H_i–Cl_S in 2H-MoS2 (No. 194) (2H polytype, at the measured lattice, charge 0, atom: Mo with 1 H at 1.62 Å and 5 S at 2.38 to 2.39 Å, 1.6 Å from the defect) was studied in PBEsol ΔSCF on r²SCAN geometries (remark: such values missed their lab check, which had only other elements), where its Mo 3d core-level shift relative to the perfect crystal equals -0.63 eV.